Calculated properties

Formula, Space group, Functional, Smallest centre-to-centre separation of a waveguide pair at λ = 633 nm [nm]
mercury titanate, R3c, "MPB, on r2SCAN with the gap of HSE06", 657
BaLaNb2O3N3, Pc, "MPB, on r2SCAN with the gap of HSE06", 599
YAgOTe, P4/nmm, "MPB, on r2SCAN with the gap of HSE06", 536
HP-bismuth(III) oxide, -, "MPB, on r2SCAN with the gap of HSE06", 683
ilmenite-type TiSnO3, -, "MPB, on r2SCAN with the gap of HSE06", 795